rev-vdW-DF2//r²SCAN+rVV10 gives Ti(OMe)4 adsorbed on Si(100)-(2×1), with one Cl on each dimer atom (coverage 0.85 per nm², reacted: TiC4H12O4Cl (with Cl from the surface, on Si)) (remark: not checked against measurements; counts from the monomer, though the vapour can be largely dimers; other products may be lower) an energy of reactive adsorption from the gas phase, negative for exothermic adsorption of -0.63 eV.